Q: What does BEEF-vdW give for Eu2PBr (space group R-3m, #166)?
A: The magnetic moment is 3.50 μB per atom.

Task: estimate the DFT-PBEsol result for ordered Ta0.5Nb0.5W0.5Mo0.5 (space group F-43m, #216).
Answer: near-Fermi-level density of states (DOS, window half-width ≈ 0.4 eV) 0.710 states/eV per atom

Task: estimate the TPSS result for HfSi2O6 (space group C2, #5) (using the TiSi2O6 cell parameters).
Answer: computed minimum direct band gap 5.944 eV

Q: What does DFT-PBEsol give for RbIBr2 (space group R-3m, #166) (uniaxially strained by -1.2% along [0001])?
A: The volume is 53.1 Å3/atom.